Computed values

Compound  Symmetry  Case  Functional  Remark  E_vac − E_CBM [eV]
Ag2WSe4  I-42m, No. 121  freestanding sheet, 2-layer  optB86b-vdW  -  4.20
wolframite-type gallium tantalate (001) surface  -  t_film = 12.4 Å  DFT-LDA  -  4.19
Fr2MgF4 (100) surface  I4/mmm, No. 139  t_film = 8.4 Å  HISS  -  0.97
Ga5NAs4  Imm2  (100) surface, 3.8 Å film  r2SCAN meta-GGA  -  3.57
ordered In0.5Ga0.5Sb (110) surface  Pmc21, No. 26  t_film = 11.6 Å  DFT-LDA  -  4.16
NaCN4H3O  Pmma, No. 51  freestanding sheet, 1 ML  MS1  -  1.32
ordered HgSe0.6Te0.4 (100) surface  Imm2, No. 44  t_film = 8.9 Å  HSEsol  doubtful: the cells may differ in a second way, such as a distortion that only some of them made, so their differences needn't come from the stated change  4.40
Y5ScN6 (010) surface  C2/m, No. 12  t_film = 5.1 Å  HISS  -  2.24
Fr2Pd3Te4 (110) surface  Fmmm, No. 69  t_film = 11.9 Å  MS0  -  3.19
TaO2I  Cmcm, No. 63  freestanding sheet, 2-layer  TASK  -  4.45
germanium ditelluride  -  thin film exposing the (001) face, ~12 Å thick, outermost Te replaced by S  optB86b-vdW  -  4.88
SnTiO3 (010) surface  P21/m, No. 11  t_film = 5.6 Å  r²SCAN+rVV10  -  2.95
Mo3S2Se3Te  Cm, No. 8  freestanding sheet, 2-layer  r²SCAN+D3(BJ)  doubtful  3.64
ordered AgTe0.5SSe0.5 (010) surface  Cmc21, No. 36  t_film = 12.6 Å  HSE06 hybrid DFT  -  4.03
AuRhO2 (10-10) surface  P63/mmc, No. 194  t_film = 10.6 Å  HSE06 hybrid DFT  -  4.31
NiSe2  P-3m1  sheet, 1 layer  HISS  doubtful: this k-mesh is coarse for a metal  4.88
LaZnPO (101) surface  P4/nmm, No. 129  t_film = 7.3 Å  GGA-PBEsol  -  1.84
stannite Cu2HgGeTe4 (100) surface  I-42m, No. 121  t_film = 9.2 Å  DFT-LDA  -  4.94
AgHS (110) surface  Ama2, No. 40  t_film = 10.8 Å  PBEsol+D3(BJ)  -  3.87
Pb3SnS2Se2 (110) surface  P4/mmm, No. 123  t_film = 8.9 Å  GGA-PBEsol  -  3.75
ordered In0.5Ga0.5As0.5Sb0.5 (110) surface  P2221, No. 17  t_film = 13.0 Å  GGA-PBEsol  -  4.13
SmTlSe2 (11-20) surface  R-3m, No. 166  t_film = 4.2 Å  HSE06 hybrid DFT  doubtful  3.98
Cd2SSe  Pmmn  (010) surface, 11.0 Å film  r2SCAN meta-GGA  -  4.79
Mg2Pb3S4Se (11-20) surface  R-3m, No. 166  t_film = 8.0 Å  optPBE-vdW  doubtful: the cells may differ in a second way, such as a distortion that only some of them made, so their differences needn't come from the stated change  3.42